We ran r2SCAN+rVV10 with HSE06 band edges on the BaSnO3(110)/ZnAl2S4(110) interface and found that its hole barrier from BaSnO3 into ZnAl2S4 is -1.55 eV and its electron barrier from ZnAl2S4 into BaSnO3 is -2.38 eV. We ran r2SCAN+rVV10 with HSE06 band edges on the ZrSiO4(100)/BAs(111)A interface, coincidence cell 2 and found that its hole barrier from ZrSiO4 into BAs is -4.38 eV and its electron barrier from BAs into ZrSiO4 is 0.358 eV. When the ZnTe(110)/InGaAs2(100) [zincblende (110)] interface is calculated with r2SCAN+rVV10 with HSE06 band edges, the hole barrier from ZnTe into InGaAs2 is -0.265 eV and the electron barrier from InGaAs2 into ZnTe is 1.21 eV. When the PbSe(100)/AgLaOS(001) interface is calculated with r2SCAN+rVV10 with HSE06 band edges, the hole barrier from PbSe into AgLaOS is 0.100 eV and the electron barrier from AgLaOS into PbSe is -1.98 eV. When the rhombohedral MoS2(0001)/ZnO(0001)A interface is calculated with r2SCAN+rVV10 with HSE06 band edges, the hole barrier from MoS2 into ZnO is 0.119 eV and the electron barrier from ZnO into MoS2 is -0.992 eV. We ran r2SCAN+rVV10 with HSE06 band edges on the CsS(101)/BaBiO3(111) interface and found that its hole barrier from CsS into BaBiO3 is -0.0192 eV and its electron barrier from BaBiO3 into CsS is 2.10 eV. When the SiS2(010)/MgAl2C2(0001) interface is calculated with r2SCAN+rVV10 with HSE06 band edges, the hole barrier from SiS2 into MgAl2C2 is -2.90 eV and the electron barrier from MgAl2C2 into SiS2 is -1.55 eV. When the GdTaO4(001)/AlGaN2(100) [wurtzite (11-20)] interface is calculated with r2SCAN+rVV10 with HSE06 band edges (remark: 4f levels left out), the hole barrier from GdTaO4 into AlGaN2 is -1.15 eV and the electron barrier from AlGaN2 into GdTaO4 is 0.0667 eV.